compound; symmetry; case; theory; remark; result
CaP; P-62m; (11-21) surface; r2SCAN+rVV10; may be polar; surface energy 1.10 J/m²
tetragonal Ni6SnTe2; I4mm, tetragonal; -; r²SCAN; -; "density 8.86 g/cm³; energy above competing phases 38 meV/atom; cohesive energy 4.11 eV/atom; states at Fermi level 0.56 per eV per atom"
tetragonal VTe4; P4/mcc, tetragonal; -; r2SCAN+rVV10; -; "density 6.32 g/cm³; energy above competing phases 88 meV/atom; cohesive energy 3.20 eV/atom"
monoclinic SrBiFeTiO6; Pc, monoclinic; transition: Néel; r2SCAN+U fit to orders; -; "mean-field Néel temperature by the fit to orders 600 K; Curie-Weiss temperature by the fit to orders -661 K; magnon bandwidth by the fit to orders 61 meV; magnon speed by the fit to orders 25.7 km/s"
Cu2O3; R-3c; -; r2SCAN+U; -; "density 6.18 g/cm³; energy above competing phases 168 meV/atom"
tetragonal FePt2; I41/amd, tetragonal; -; r²SCAN; -; net magnetic moment 1.34 μB per atom
Nb2SnC MAX phase; -; -; linear response in r2SCAN; -; electron-phonon coupling λ in r2SCAN 0.47
rhombohedral Ca2NI; R-3m, rhombohedral; -; r2SCAN+rVV10; -; "shear modulus 38 GPa; Young's modulus 94 GPa"